crystal & symmetry & system & theory & remark & specific surface energy [J/m^2] \\
\hline
PtPdAgB & R3m & (11-20) surface, 7.7 Å film & BLYP & doubtful: it includes the strain energy of another functional's geometry & 0.92 \\